At the PET-OMat-S (machine-learned potential) level, FeO6ZnZr2 in R3, rhombohedral shows a lowest q = 0 optical phonon frequency ν_opt (minus sign if imaginary) of 115.7 1/cm.

At the RPA@PBEsol level, CoGeNi2 in F-43m, cubic (remark: doubtful: it includes the strain energy of another functional's geometry) shows a formation enthalpy of -0.09 eV atom⁻¹.